{"compound": "HgZn5Se6", "space_group": "P1", "system": "neutral Zn vacancy (V(Zn)) (site 1 of 5), calculated in a cell of 24 atoms", "method": "r2SCAN meta-GGA", "mean radial displacement of the defect's first coordination shell (positive outward) [Å]": -0.069, "displacement d_max of the most displaced host atom [Å]": 0.140}
{"compound": "ScAgZn2", "space_group": "F-43m", "system": "neutral Sc vacancy (V(Sc)), calculated in a cell of 32 atoms", "method": "r2SCAN meta-GGA", "mean radial displacement of the defect's first coordination shell (positive outward) [Å]": -0.428, "displacement d_max of the most displaced host atom [Å]": 0.859}
{"compound": "La2Au3AgSi4", "space_group": "P-4m2", "system": "neutral Si vacancy (site 2 of 3), 30-atom cell", "method": "r2SCAN meta-GGA", "mean radial displacement of the defect's first coordination shell (positive outward) [Å]": 0.049, "displacement d_max of the most displaced host atom [Å]": 0.110}
{"compound": "CrCoPt2", "space_group": "P4/mmm", "system": "neutral Pt antisite on the Cr site (Pt(Cr)), calculated in a cell of 32 atoms", "method": "DFT (PBEsol)", "remark": "doubtful", "mean radial displacement of the defect's first coordination shell (positive outward) [Å]": 0.042, "displacement d_max of the most displaced host atom [Å]": 0.059}
{"compound": "ScPd2Ni", "space_group": "P4/mmm", "system": "neutral Pd antisite on the Sc site (Pd(Sc)), calculated in a cell of 32 atoms", "method": "DFT (PBEsol)", "mean radial displacement of the defect's first coordination shell (positive outward) [Å]": -0.030, "displacement d_max of the most displaced host atom [Å]": 0.075}
{"compound": "Y2Ir4Ge3Si", "space_group": "P-4m2", "system": "neutral Ir vacancy (V(Ir)) (site 3 of 3), calculated in a cell of 30 atoms", "method": "r2SCAN meta-GGA", "mean radial displacement of the defect's first coordination shell (positive outward) [Å]": -0.170, "displacement d_max of the most displaced host atom [Å]": 0.821}
{"compound": "Cr3NbTi2N6", "space_group": "P3m1", "system": "neutral N vacancy (V(N)) (site 3 of 6), calculated in a cell of 48 atoms", "method": "r2SCAN meta-GGA", "mean radial displacement of the defect's first coordination shell (positive outward) [Å]": 0.032, "displacement d_max of the most displaced host atom [Å]": 0.120}
{"compound": "rhombohedral lanthanum gallate", "system": "neutral Ga vacancy (V(Ga)), calculated in a cell of 30 atoms", "method": "r2SCAN meta-GGA", "mean radial displacement of the defect's first coordination shell (positive outward) [Å]": 0.048, "displacement d_max of the most displaced host atom [Å]": 0.164}